DFT results

* Cu [Fm-3m], cleavage through a sheet of Sb on Cu sites in the (111) plane, 4.52 Sb per nm² or 1 per 4 primitive cells of the plane, neutral cell, cut between atomic planes 2.06 Å apart: RPBE on rescaled r2SCAN geometries (remark: not checked against measurements) relaxed W_sep (total for the two surfaces) 1.119 J m⁻²
* BAs [F-43m, No. 216], shear displacement of 1/2[1-10] across the (111) slip plane, in the glide set: LDA on r2SCAN geometries (remark: not checked against measurements) unstable stacking-fault energy, also relaxed sideways 2448 mJ/m²
* amorphous indium zinc oxide with an atomic In:Zn ratio of 1:2, O atom (bonded to 3 In and 1 Zn; 2.56 Å from the defect) at interstitial H (charge -1; as H on metal; nearest metals Zn at 1.6 Å, In at 2.3 Å, In at 2.5 Å, Zn at 2.8 Å and In at 3.1 Å): r2SCAN meta-GGA (remark: such values missed their lab check; a learned potential made the glass; the structure isn't a minimum in HSE06; usually not the lowest form at this charge; includes a lasting rearrangement of the glass) ¹⁷O C_Q 3.53 MHz, ηQ 0.15
* InAs [F-43m, No. 216], CTB on (111), a rotation twin: r2SCAN meta-GGA normal displacement across the fault (positive for expansion) 0.005 Å, electron potential-energy step across the fault, towards the cation face 0.012 eV
* gas-phase reaction Ru(EtCp)(dmpd) + C6H5OH → Ru(OC6H5)(EtCp) + Hdmpd, second reactant: a molecular model of a phenolic hydroxyl; surface modeled: an oxidised carbon mask, or a resist; Hdmpd: 2,4-dimethyl-1,3-pentadiene, dmpd: 2,4-dimethylpentadienyl: PBE0-D3(BJ)//ωB97X-D3(BJ) (remark: not checked against measurements; the saddle lies below the separated products; part of the path wasn't followed, so the barrier may be higher) Δ‡H at 298 K (singlet PES, referenced to separated reactants) 59.9 kJ mol⁻¹
* bare (010) surface of NiSi (space group Pnma, b < a and b < c), Cl atom (bonded to Si of the surface) of adsorbed atomic Cl, coverage 0.89 per nm²: r2SCAN on r2SCAN+rVV10 geometries (remark: the thin slab distorts; the surface is metastable, as it has a lower form) ground-state QTAIM charge of Cl -0.76 e, final-state Bader charge of Cl, including the core-hole charge -0.08 e, Bader electron gain ΔN of the adsorbate in response to core ionization (overestimates the transferred charge) 0.32
* (CH₃)₂NNH₂* → CH₃N(CH₂)NH₂* + H* on Mo(110): rev-vdW-DF2 (remark: not checked against measurements) ΔE_rxn (species adsorbed separately) -0.79 eV
* gaseous Zn(NEtMe), name: (ethylmethylamido)zinc: CCSD(T)//ωB97X-D3(BJ) (remark: not checked against measurements; the ion is at best metastable) IE_ad 7.30 eV
* Si–O bond scission (SiO* → O* + Si*) on Si-terminated C54-TiSi₂(111): rev-vdW-DF2 (remark: not checked against measurements; the surface itself rearranges) ΔE_rxn (species adsorbed separately) -0.10 eV
* Ba-substituted perovskite SrTiO₃ (1 Ba on Sr sites per 4 formula units), (110) film at 0% biaxial strain, space group Pm, pseudocubic axes a ≤ b: GGA-PBEsol (remark: not checked against measurements; for one orientation of the dopants; the cell is polar, so this may be a frozen ferroelectric's response; omits the quantum motion that keeps real SrTiO3 non-polar; includes local shifts around the defects) polarization estimated from nominal ionic charges 16.5 μC/cm2
* reaction Ru(acac)3(g) + 3/2 Si2H6(g) → Ru(s) + 3 SiH3OC(CH3)(CHC(CH3)(O))(g), acac: acetylacetonate: RPBE//rev-vdW-DF2 (remark: this method missed its lab check, putting depositions too far uphill) E_elec(products) − E_elec(reactants) -1.53 eV, thermodynamic driving force as ΔG of reaction at 200 °C, each gas at 1 bar -1.98 eV, thermodynamic driving force as ΔG of reaction at 300 °C, each gas at 1 bar -2.08 eV, thermodynamic driving force as ΔG of reaction at 400 °C, each gas at 1 bar -2.18 eV
* a-In-Ga-O (In:Ga = 2:1) containing an H_i defect, 180-atom sample no. 5, Fermi level at the conduction band minimum, against ½H2: r2SCAN meta-GGA (remark: a learned potential made the glass; the activation energy is too high, to judge by measurements) E_form,min + E_mig (long-range), charge +1 -0.08 eV
* t-HfO₂ (space group P42/nmc) with 6.25% Si placed in adjacent cation planes in turn, the planes perpendicular to c of the polar phase, stress-free, Hf30Si2O64 cell: r2SCAN+rVV10 (remark: this method missed its lab check; the tetragonal cell is distorted, and is tetragonal only on average) relative energy with respect to the ferroelectric Pca2_1 phase -15.2 meV per formula unit
* monoclinic ZrO₂ [P2₁/c, No. 14], Hg incorporated on the Zr sublattice (Hg_{Zr}), net spin 1 μB at charge +1 and 0 μB at charge 0, in a metastable form at charge +1: DD-r2SCAN + one-dimensional multiphonon theory with HSE06 coupling (remark: the host also self-traps holes; from an extrapolated curve; such values missed their lab check badly, and real capture can be far faster) direct multiphonon hole capture cross-section at 300 K, charge state 0 1.8e-15 cm²
* Co native oxide surface model: wurtzite CoO(0001), 5.7 OH/nm², all bridging, reaction O-H* + Ru(EtCp)2 → O-Ru(EtCp)* + EtCpH (Ru(EtCp)2 = bis(ethylcyclopentadienyl)ruthenium) at a full inhibitor layer of acetylacetone (enol) (bound by Hacac + OH* → C5H7O2* + H2O; 2.8 per nm²), less one molecule per cell,, 1.40 nm² cell: HSE06-D3(BJ)//r2SCAN+rVV10 (remark: not checked against measurements; an unconfirmed saddle; other bonds change too) transition-state level, with the zero of energy at the separated reactants 2.58 eV, ΔE‡ (from the adsorbed state) 3.45 eV, transition-state energy difference between the inhibited and uninhibited surfaces (inhibited − uninhibited, each at its best site) 1.41 eV
* gas-phase dissociation aniline⁺ → Ph⁺ + NH2: ωB97M-V//ωB97X-D3(BJ) (remark: not checked against measurements) dissociation energy D_0 4.98 eV